First-principles data

Task: estimate the HSE06 result for AgBiO2 (space group P21/m, monoclinic).
Answer: calculated least direct gap 2.82 eV

Q: What does r2SCAN give for MgCdO2 (space group I-42d)?
A: The electronic permittivity by r2SCAN is 3.88.